Computed values

HfTi5C5 (C2/m) was studied in r2SCAN, where its formation energy equals -0.92 eV/atom. Within RPBE, the (001) surface of FeSi2Ta (Pbam) (slab: large) is found to have an adsorption energy of CO by RPBE of -1.483 eV. Within revTPSS, Y8OsSi7O28 (Cm) is found to have a magnetic moment of 0.00 μB/atom. Within DD-r2SCANH with spin-orbit coupling, Bi3InO6 (R-3) is found to have a calculated band gap of 3.73 eV. The (113) surface of Nb2PdTa (Cmmm) was studied in r2SCAN, where its work function equals 4.32 eV. Ti7TaC8 (Fm-3m) was studied in r2SCAN, where its volume equals 10.3 Å³/atom. The (111) surface of OsAl31 (Pm-3m) was studied in r2SCAN, where its surface energy equals 0.96 J/m2. DyMgRbSe3 (Cmcm) was studied in HSE06 (remark: 4f levels left out), where its calculated band gap equals 3.26 eV. Within r2SCAN, an upper bound, O8SiZr3 (I-42m) is found to have a depth of the polar well of 0.0 meV per atom and a barrier to reversing the polarisation of 0.0 meV per atom. The (210) surface of Co4TaZr (F-43m) was studied in r2SCAN, where its surface energy equals 2.55 J/m2. AgAlSSe (Cc) was studied in an optimally tuned hybrid with spin-orbit coupling, where its calculated band gap equals 3.38 eV. Within PBEsol, the (10-10) surface of Ni3Sn-type Ni3Zr (non-spin-polarized) is found to have a surface energy of 2.37 J/m2. Within r2SCAN+rVV10, Pd3Te4 (C2/m) is found to have a bulk modulus of 85 GPa. Ag2CdSe2SiTe2 (C2) was studied in HSE06, where its calculated band gap equals 1.32 eV. Within r2SCAN, Hf2Ti3Ge4 (P21/c) is found to have a density of 8.70 g/cm³, an energy above competing phases of -58 meV/atom, a cohesive energy of 5.52 eV/atom and a states at Fermi level of 0.60 per eV per atom. Within r2SCANh, Bi7Ca12Ge12InO48 (R-3) is found to have a formation energy of -2.22 eV/atom. Within r2SCAN, the (101) surface of Hf2Ti3Si4 (P41212) is found to have a surface energy of 2.24 J/m2. Ge3PbSe4 (Pmc21) was studied in r2SCAN+rVV10, where its volume equals 24.9 Å³/atom. Ga2Ge4Mn6Sc (P-6m2) was studied in r2SCAN, where its bulk modulus equals 90 GPa. The (101) surface of Ti2Ge (I4/mcm) was studied in r2SCAN (remark: on (101), with the saddle 0.92 eV below the gas), where its barrier to splitting gaseous H2O in r2SCAN equals 0.00 eV. Within HSE06, Ba3GeO5 (I4/mcm) is found to have a calculated least direct gap of 4.58 eV, a calculated band gap with spin-orbit coupling of 4.56 eV, a density of 6.02 g/cm³ and an energy above competing phases of 6 meV/atom. Experiment gives Ba3GeO5 (tetragonal) a density of 5.79 g/cm³. Within r2SCAN, Sc3TiO6 (R-3) is found to have an elongation of the equilibrium shape of 1.05, a flatness of the equilibrium shape of 1, a mean surface energy of the equilibrium shape of 1.394 J/m² and a formation energy of a 5 nm particle of -3.528 eV per atom. The (42-1) surface of MnO8Sn2Sr2 (C2/m) was studied in r2SCAN+U, where its surface energy equals 1.01 J/m2. The (121) surface of perovskite calcium ruthenium trioxide (slab: large) was studied in r2SCAN, where its adsorption energy of OH by r2SCAN equals -1.15 eV, its adsorption energy of OOH by r2SCAN equals 2.31 eV and its adsorption energy of OH less that of OOH by r2SCAN equals -3.465 eV. The (110) surface of Au2Lu (I4/mmm) was studied in r2SCAN, where its surface energy equals 1.12 J/m2. The (110) surface of FeCo2Al4 (I4/mmm) was studied in RPBE, where its surface energy equals 1.79 J/m2. Br3GdI3Na3 (Cm) was studied in r2SCAN+rVV10 (remark: the magnetic order is undecided), where its magnetic moment equals 0.70 μB/atom. O4PdSb (P21/c) was studied in HSE06, where its calculated band gap equals 1.36 eV. RuSi31 (Cm) was studied in r2SCAN, where its magnetic moment equals 0.00 μB/atom. Within LDA, NiTi2 (Fd-3m) is found to have a bulk modulus of 167 GPa. The (100) surface of Hf4MnSb2Zr (I4/mcm) was studied in r2SCAN, where its work function equals 4.17 eV. Within r2SCAN, the (100) surface of C4Hf5Ta (C2/m) is found to have an adsorption energy of F by r2SCAN of -2.882 eV.